RPBE-D3//r²SCAN+rVV10 predicts that AlMe2(OiPr) adsorbed on fluorinated bixbyite Y2O3(111), with 3.1 bridging F per nm² (coverage 0.52 per nm², intact) (remark: not checked against measurements; counts from the monomer, though the vapour can be largely dimers) has a binding energy to the surface (negative if bound) of -2.83 eV.
r²SCAN gives a Ga atom (bonded to 5 O; 3.10 Å from the defect) at interstitial H (charge -1; as a hydroxyl; nearest metals Ga at 2.4 Å, In at 2.8 Å, Ga at 2.9 Å, Ga at 3.1 Å and Ga at 3.4 Å) in amorphous indium gallium oxide with an atomic In:Ga ratio of 1:2 (remark: not checked against measurements; a learned potential made the glass; metals trap two of the electrons, and in HSE06 such forms are almost never as stable as charge +1; without the cell's charged background, about 0.2 eV higher per unit of positive charge; with the core hole its sign may differ) a Ga 1s binding energy shift in the initial-state approximation, relative to the Ga mean in the pristine film of 0.15 eV and a Ga 1s binding energy shift in the initial-state approximation, relative to the same atom without the defect of 0.04 eV.
r²SCAN predicts that Al-substituting Ta at the [001] symmetric tilt Σ5 (310) grain boundary in CsCl-type RhAl (one solute atom per 0.84 nm²) (remark: not checked against measurements) has a solute-induced change in the work of separation per solute atom in the Rice-Wang model, lowest-energy site on either fracture surface (negative = embrittling) of -0.04 eV, a change in ideal work of separation per area, solute in its most stable free-surface site on either side of -0.01 J/m² and an energy to transfer the solute from a substitutional site in bulk RhAl to its most stable site on either fracture surface of -1.11 eV.
HSE06 on r²SCAN geometries predicts that diamond (Fd-3m) with B on 3.12% of the C sites (5.5×10²¹ cm⁻³) (periodic array of neutral dopants, at the undoped r2SCAN lattice, no spin-orbit coupling) (remark: not checked against measurements) has a hole Fermi energy (Ev − EF) with the acceptors replaced by host atoms and their holes compensated by jellium of 0.880 eV.
optB88-vdW//rev-vdW-DF2 predicts that the SiH3N(CH3)2* → SiH2N(CH3)2* + H* elementary reaction on Si-terminated IrSi ((011) facet, axes b < a < c) with an Si precoverage of 7.6 per nm² (1.57 nm² cell) (remark: the same calculation in rev-vdW-DF2 missed its lab check on clean surfaces' barriers; the clean surface's value is doubtful) has a ΔETS relative to the clean surface (gas-phase reference for both) of 0.74 eV.
r²SCAN+rVV10//rev-vdW-DF2 predicts that the reaction Zr(CH3O)(MeCp)* → Zr(CH3O)* + (MeCp)* on Al-terminated D023-ZrAl3(110) (remark: this method puts whole depositions too far uphill) has a reaction energy for separately adsorbed reactants and products of 1.55 eV.
TASK on r²SCAN geometries predicts that Cl-doped ZnSe (F-43m, 3.4×10²⁰ cm⁻³, 1.56% of Se sites substituted) (periodic array of neutral dopants, at the undoped r2SCAN lattice, no spin-orbit coupling) (remark: the same calculation in HSE06 missed its lab check) has a computed doping-induced change in the separation of the host-like conduction and valence band edges of -0.040 eV.
rev-vdW-DF2 predicts that atomic Ni surface species on the Al-terminated (10-11) face of Ni2Al3 (remark: a site beneath the surface is lower) has a shortest adsorbate-to-substrate Ni–Al bond distance of 2.32 angstrom.
rev-vdW-DF2 gives iodine adatom on CH2CHCHCH2-precovered ruthenium (0001) (2.0 × 10¹⁴ CH2CHCHCH2 per cm²) (1.02 nm² cell) an adsorbate net charge from Bader charge analysis of -0.23 e, a work-function difference between the surface with and without the adsorbate of -0.03 eV and a highest harmonic vibrational frequency of the adsorbate of 119 cm^-1.
r²SCAN+rVV10 gives free-standing graphene with a divacancy whose 4 rim atoms each carry one H (in a periodic sheet of 74 atoms) a total spin moment Ms of 0.00 μB, a radius of the widest straight channel through the sheet (to the nuclei) of 1.35 Å, an out-of-plane buckling of 1.18 Å and a largest displacement of an atom as the defect relaxes of 1.49 Å.
ωB97M-V/SMD//B3LYP-D4 predicts that the third transition state in the aqueous cleavage of the Ga-O bond of Ga(OH)2(H2O)-OSi(OH)3 (a cluster model of a silicate of Ga) by H3PO4 (3 further explicit waters, etchant at 1 mol/L, a path on which the metal first binds the new group; at this point: H transfer) has a Wiberg index of the scissile Ga–O bond to the leaving group of 0.41, a central Ga atomic charge (IAO) of 1.30 e and an IAO atomic charge on the departing O atom of -0.92 e.
HSE06 gives vanadium replacing Al in alpha-alumina (#167) (charge -1, spin 3/2, about C3 symmetry, nucleus: O with 3 Al at 1.81 to 1.96 Å and 1 V at 2.08 Å, 2.08 Å from the atom with the most spin, mean of 3 alike) a ¹⁷O A-tensor eigenvalue of smallest magnitude of -0.15 MHz, a principal component of A(¹⁷O) with the second-largest magnitude of 0.74 MHz, a largest-magnitude principal value of the ¹⁷O hyperfine tensor of 2.12 MHz and a core spin-polarisation contribution to A_iso(¹⁷O) of 0.24 MHz.
r²SCAN predicts that an O atom (bonded to 4 In; 2.55 Å from the defect) at interstitial H (charge -1; as H on metal; nearest metals In at 1.7 Å, In at 2.2 Å, In at 2.6 Å, In at 2.8 Å and In at 2.9 Å) in In2O3 (amorphous) (remark: not checked against measurements; a learned potential made the glass; usually not the lowest form at this charge; without the cell's charged background, about 0.2 eV higher per unit of positive charge; with the core hole its sign may differ) has an O 1s binding energy shift in the initial-state approximation, relative to the O mean in the pristine film of -0.31 eV and an O 1s binding energy shift in the initial-state approximation, relative to the same atom without the defect of -0.20 eV.
DD-PBE0 on HSE06 geometries predicts that a pair made of F replacing O and N replacing O in ordered Hf0.5Zr0.5O2 (#7) (polar orthorhombic phase, Hf and Zr in alternate (001) planes, charge -1, spin 1/2, on the O site with 1 Hf and 2 Zr at a mean 2.11 Å and the O site with 2 Hf and 2 Zr at a mean 2.19 Å, about C1 symmetry) has a spin population summed over all F atoms of 0.02 electrons, a spin population summed over all Hf atoms of 0.12 electrons, a spin population summed over all N atoms of 0.00 electrons, a spin population summed over all O atoms of 0.29 electrons and a spin population summed over all Zr atoms of 0.57 electrons.
r²SCAN+rVV10 gives the band of the twist of GeH2 bonded to two Ge (one mode per cell) at the reacting site after the step Ge2H6(g) → Ge2H5* + H* (at the two atoms of one dimer (bare Si and bare Ge)) on otherwise H-passivated Si(001)-(2×1) surface (2.4 nm² cell) (remark: the product may have lower forms) a vibrational frequency in the harmonic approximation of 630 cm^-1 and a harmonic frequency with H replaced by D of 451 cm^-1.
r²SCAN+rVV10 on rev-vdW-DF2 geometries gives an ordered monolayer of the carboxylic acid C5H10O2 (R-COOH → RCOO* + H*, R = butyl, H* on a surface anion) on bare rutile TiO2(110) (2.61 molecules per nm², 1 per cell) (remark: this kind of calculation missed its lab check; sensitive to the slab's thickness; such changes were mostly too negative) a Φ_coated − Φ_uncoated (step in E_vac at zero band bending) of -1.42 eV.